With r2SCAN meta-GGA, we obtain for orthorhombic ordered Sc3.5In1.5N (space group Cmmm) a root-mean-square displacement of Sc along one axis at 0 K of 0.044 angstrom, a root-mean-square displacement of In along one axis at 0 K of 0.037 angstrom and a root-mean-square displacement of N along one axis at 0 K of 0.054 angstrom. With r2SCAN meta-GGA, we obtain for rhombohedral PtZnSr2O6 (space group R-3) a root-mean-square displacement of Sr along one axis at 0 K of 0.043 angstrom, a root-mean-square displacement of Zn along one axis at 0 K of 0.041 angstrom, a root-mean-square displacement of Pt along one axis at 0 K of 0.027 angstrom and a root-mean-square displacement of O along one axis at 0 K of 0.064 angstrom.